Calculated properties

r2SCAN run on Ir3Zn2Ga2 intermetallic (space group R-3m) finished: reflectance (450 nm) = 54 %, reflectance (550 nm) = 64 %, reflectance (633 nm) = 63 %, reflectance (650 nm) = 64 %